Calculated properties

DFT-r2SCAN predicts that a Ga atom (bonded to 4 O; 3.93 Å from the defect) at an O vacancy (charge 0; the missing O was bonded to 2 In and 1 Ga; nearest metals In at 1.9 Å, In at 1.9 Å, Ga at 3.0 Å, In at 3.1 Å and Ga at 3.5 Å) in amorphous InGaZnO4 (remark: not checked against measurements; a learned potential made the glass; with the core hole its sign may differ) has a Ga 1s XPS binding energy shift (initial-state approximation) referenced to the mean of all Ga sites in the defect-free film of 0.21 eV and a change in the atom's initial-state Ga 1s binding energy on introducing the defect of 0.06 eV.